Calculated properties

Crystal & System & Functional & Remark & H-Cl distance at the transition state (a bond that the reaction forms) [Å] & Ti-O distance at the transition state (a bond that the reaction forms) [Å] & O-H distance at the transition state (a bond that the reaction breaks) [Å] & Ti-Cl distance at the transition state (a bond that the reaction breaks) [Å] & Lower bound on the transition state's imaginary frequency [cm-1] \\
\hline
hydroxylated α-cristobalite SiO$_2$(101) (single silanols, 4.9 OH/nm²) & reaction Ga-O-H* + TiCl4 → Ga-O-TiCl3* + HCl (next cycle's ligand exchange; following O-H* + GaMe3 → O-GaMe2* + CH4 and then O-GaMe2* + H2O → O-GaMe(OH)* + CH4 and then O-GaMe(OH)* + H2O → O-Ga(OH)2* + CH4; the grafted Ga is bonded to one O and one OH of the surface), simulation box cross-sectional area: 1.63 nm2 & r2SCAN+rVV10 & the starting surface has a lower form & 1.58 & 1.85 & 1.18 & 3.08 & 346 \\